Computed values

When the band of the scissor of PH2 bonded to Si (one mode per cell) at the reacting site after the step PH3(g) → PH2* + H* (at the two atoms of one dimer (bare Si and bare Si)) on clean Si(001)-2×1 (2.4 nm² cell) is calculated with r²SCAN+rVV10 (remark: the product may have lower forms), the harmonic wavenumber is 1075 cm-1 and the harmonic wavenumber with D in place of H is 771 cm-1.

When the band of the O-H stretch of hydrogen-bonded OH bonded to Si (the lower in wavenumber of 2 such; one mode per cell) at the reacting site after the step O-H* + SiPh(OMe)3 → O-SiPh(OMe)2* + MeOH on low-cristobalite SiO2(101) (single-silanol coverage: 4.9 nm⁻²) (1.6 nm² surface cell) is calculated with DFT (PBEsol) (remark: such values missed their lab check in r2SCAN+rVV10; the product may have lower forms), the harmonic wavenumber is 3080 cm-1.